kesterite Cu2ZnGeS4 (I-4), point defect Va_Zn; r2SCAN with HSE06 band edges (remark: further charges may be stable); (-/2-) level relative to the valence band maximum 0.39 eV; (-/2-) level's depth below the conduction band minimum 1.51 eV
CaCrO4 (I41/amd), Y on Ca's site; HSE (remark: further charges may be stable); (+/0) level relative to the valence band maximum 2.90 eV; donor ionization energy (+/0) 0.80 eV
Ag6W3O8(TeO3)4 (C2/c), W vacancy, site 8f at 0.16 0.31 0.34; r2SCAN with HSE06 band edges; (2-/6-) level relative to the valence band maximum 1.76 eV; (2-/6-) level's depth below the conduction band minimum 2.12 eV
ilmenite-type CuVO3 (R-3), C on O's site; HSE; (2+/+) level relative to the valence band maximum 0.27 eV; (2+/+) level's depth below the conduction band minimum 1.19 eV; (+/-) level relative to the valence band maximum 0.64 eV; (+/-) level's depth below the conduction band minimum 0.81 eV; (-/2-) level relative to the valence band maximum 0.90 eV; (-/2-) level's depth below the conduction band minimum 0.55 eV